Simulation summary

- Ce-alloyed polar Pca2₁ ZrO2 with Ce on 12.5% of cation sites, epitaxial constraint: polar phase (001), biaxial strain -2%, orientation of lowest energy for this phase, 1 SQS, Zr28Ce4O64: r²SCAN+rVV10 Q_Bader(Ce), mean 2.41 e, Q_Bader(Zr), mean 2.69 e, Q_Bader(O), mean -1.33 e